Calculations on RaP2O6 in P-31m with DSH yield a computed electronic band gap of 7.88 eV. With GW (G0W0@PBE), we obtain for CaY2SnO6 in R3 (+1.5% isotropic strain within the (10-10) plane) a computed electronic band gap of 5.12 eV. Calculations on Cu2CaGeTe4 in I-42m (-1.6% isotropic strain within the (100) plane) with HSE03 yield a computed minimum direct band gap of 1.487 eV, a strain energy of 1.769 meV/atom and an average of the two in-plane principal stresses (tension taken as positive) of -0.578 GPa. With PBEsol, we obtain for RbLiZnSe2 in I-4m2 (remark: doubtful) a hole effective mass (harmonic mean over directions) of 0.535 m_0. With HSE06, we obtain for LiNbTe2 in P6_3/mmc a computed minimum direct band gap of 1.295 eV. Calculations on HfTiFe10 in C2/m with AM05 (remark: doubtful) yield a total magnetic moment per atom of 1.66 μB per atom. Calculations on InGa3BNP4 in Cm with LDA (remark: doubtful: it includes the strain energy of another functional's geometry) yield a ΔH_f of -0.26 eV per atom. Calculations on HfMoSi in Ima2 with OFR2 yield a volume per atom of 16.1 Å^3/atom. Calculations on NbSnS2Se2 in P-3m1 with vdW-DF2 (remark: without LO-TO splitting) yield a maximum zone-center phonon frequency (no LO-TO splitting) of 314 cm-1. Calculations on Mg2CdZnSe2S2 in Cm with SevenNet-0 (machine-learned potential) yield a G_H of 18.13 GPa, a VRH-averaged elastic modulus E of 48.62 GPa, a highest Γ-point phonon frequency of the simulation cell of 298.0 cm-1, an alloy formation enthalpy from the Cm parent compounds Mg2CdZnSe4 and Mg2CdZnS4 of 0.400 meV/atom, a Poisson's ratio (Voigt–Reuss–Hill average) of 0.341 and a longitudinal sound velocity v_l (polycrystalline) of 4.478 km s⁻¹. With PBEsol, we obtain for Ru2Si in P-62m a DOS near E_F (about ±0.2 eV) of 0.751 states/eV per atom. Calculations on Ca2HFCl2 in P-4m2 with r2SCAN yield a ΔH_f of -2.63 eV per atom. With OFR2, we obtain for Be2SeTe in I-42d (+2.25% isotropic strain within the (100) plane) a volume per atom of 20.1 Å^3/atom. With AM05, we obtain for Cd2HgZnS4 in P3m1 a B_0 of 59 GPa. Calculations on CrSbF6 in R-3 (sheared by +1.5% between the [1-100] and [0001] axes) with r2SCAN (remark: doubtful: it relaxed to a cell whose proportions differ from the given one's by over 8%) yield a lowest q = 0 optical phonon frequency ν_opt (minus sign if imaginary) of 112.6 cm-1. Calculations on Sn4Si5Ge in Imm2 with r2SCAN yield a calculated density of 4.416 g cm⁻³, a mean NN distance of 2.514 Å, a unit-cell parameter a of 4.158 Å, a lattice parameter b of 4.182 Å, a unit cell dimension c of 29.76 Å and an average distance from Si to its 4 nearest neighbors of 2.514 Å. Calculations on LaNiO3 in Imma with r2SCAN yield a unit-cell parameter a of 5.380 Å, a lattice parameter b of 7.576 Å, a unit cell dimension c of 5.453 Å, a calculated density of 7.340 g cm⁻³, a mean NN distance of 2.026 Å and a distance from nickel to the closest atom in its first coordination shell of 1.915 Å. In the lab, LaNiO3 (rhombohedral, R-3c) shows a density of 7.219 g/cm³. With r²SCAN+D3(BJ)+SOC, we obtain for ZrTi2AgN in P4/mmm (+2% [110] uniaxial strain, lateral dimensions fixed) a DOS near E_F (about ±0.2 eV) of 0.787 states/eV per atom, a strain energy of 5.414 meV/atom and a σ_uniaxial (tensile > 0) of 5.725 GPa. Calculations on CsRb3AuI2Cl in Pm with SevenNet-l3i5+D3(BJ) (machine-learned potential) yield a volume per atom of 45.0 Å^3/atom. With PBEsol, we obtain for CrCo2 in P6_3/mmc an elastic stiffness constant C33 of 564.9 GPa, an elastic stiffness constant C44 of 120.7 GPa, a Poisson's ratio (Voigt–Reuss–Hill average) of 0.279, a longitudinal sound velocity v_l (polycrystalline) of 7.194 km s⁻¹, a transverse elastic wave velocity in the polycrystal of 3.981 km s⁻¹ and a Θ_D (elastic) of 606.6 K. With PBEsol, we obtain for CaCu2Si in P6_3/mmc an elastic stiffness constant C33 of 103.2 GPa, an elastic stiffness constant C44 of 23.36 GPa, a Poisson's ratio (Voigt–Reuss–Hill average) of 0.261, a longitudinal sound velocity v_l (polycrystalline) of 5.258 km s⁻¹, a transverse elastic wave velocity in the polycrystal of 2.989 km s⁻¹ and a Θ_D (elastic) of 381.9 K. With HSE06, we obtain for Cd2HgBe2S5 in R3m a ΔH_f of -0.68 eV per atom. Calculations on AuAlSe2 in I-42d (on the lattice of AgAlSe2) with GW (G0W0@HSE06) yield a computed electronic band gap of 1.34 eV. With WC, we obtain for B2NP in Pmn21 (remark: doubtful: it includes the strain energy of another functional's geometry) a ΔH_f of -0.39 eV per atom.